First-principles data

- Si(110) slab with H atoms on the remaining surface sites, band of the symmetric Sn-H stretch of SnH3 bonded to Si (one mode per cell) at the reacting site after the step SnH4(g) → SnH3* + H* (at two bonded surface atoms (bare Si and bare Si)), lateral cell size 1.3 nm²: rev-vdW-DF2 (remark: the product may have lower forms) harmonic vibrational wavenumber ν̃ 1814 cm-1
- hydrogen interstitial (H_i) in a-In-Ga-Zn-O with In:Ga:Zn = 10:1:1, 177-atom model no. 6, EF = E_CBM, chemical potential from ½H2: DD-PBE0 (remark: a learned potential made the glass; the activation energy is too high, to judge by measurements) E_form,min + E_mig (long-range), charge +1 -0.05 eV
- single palladium adatom supported on monolayer HfS2 in the 1T phase: transition-state theory on r²SCAN+rVV10 (remark: this method missed its lab check on barriers) k_hop per path along the easiest direction (T = 25 °C) 21 s⁻¹, k_hop per path along the easiest direction (T = 100 °C) 3600 s⁻¹, k_hop per path along the easiest direction (T = 250 °C) 1.3e+06 s⁻¹, k_hop per path along the easiest direction (T = 400 °C) 3.4e+07 s⁻¹
- gaseous SnH2Et2, name: diethyldihydridotin: binary-encounter-Bethe (BEB) theory on G0W0 levels//ωB97X-D3(BJ) (remark: this method missed its lab check) peak electron-impact total ionization cross section (TICS) 17.4 Å²
- rhombohedral lanthanum aluminum oxide, arsenic interstitial defect (As_i), lowest-energy state along the hop path: r2SCAN (remark: rough, as the host's stress is far from linear; not checked against measurements) lowest eigenvalue of the elastic dipole tensor in charge state +3, with the Fermi level at the VBM (positive for lattice expansion) 23.4 eV, intermediate principal value of the elastic dipole tensor (positive = expansive) for charge state +3, Fermi level at the VBM 24.3 eV, largest eigenvalue of the defect force-dipole tensor at charge +3, with the Fermi level at the valence band edge (positive when the defect expands the lattice) 50.5 eV
- gas-phase dissociative electron attachment e⁻ + PtHMe(cod) → PtMe(cod)⁻ (rearranged) + H, cod: 1,5-cyclooctadiene: ωB97M-V//ωB97X-D3(BJ) (remark: not checked against measurements) Eth (thermochemical, 0 K) 2.31 eV
- amorphous In-Ga-Zn oxide (In:Ga:Zn = 2:1:3), Zn atom (bonded to 4 O; 2.14 Å from the defect) at an O vacancy (charge +2; the missing O was bonded to 3 In and 1 Zn; nearest metals Zn at 2.1 Å, In at 2.2 Å, In at 2.4 Å, In at 2.6 Å and In at 3.5 Å): LAK on r²SCAN geometries (remark: such values missed their lab check; a learned potential made the glass; includes a lasting rearrangement of the glass) zinc-67 quadrupolar coupling C_Q 27.3 MHz
- SnS-type Janus monolayer Ge2SSe having Ge–S atoms on the top face and Ge–Se atoms on the bottom face, in a form that is relaxed from a start with the two planes slid opposite ways, and the metals close together between the chalcogens, on the polar form's lattice: r²SCAN+rVV10 (remark: not checked against measurements; the gap closes away from the polar form, so it's sensitive to the k-mesh) E_tot w.r.t. the polar form -21.93 meV per 4-atom cell